First-principles data

Σ9 (114)[1-10] symmetric tilt grain boundary in bcc Mo, pulled along its normal at 0 K with the lateral lattice held, 36-site bicrystal 4.5 Å across at its narrowest with boundaries 14 Å apart, 450 eV cutoff, strain counted from the clean bicrystal's length by r²SCAN -> distance between the Mo-Mo neighbours that the load stretches most (at 0% strain) 3.12 Å, largest inscribed sphere radius at 0% strain, with atoms treated as points 2.1 Å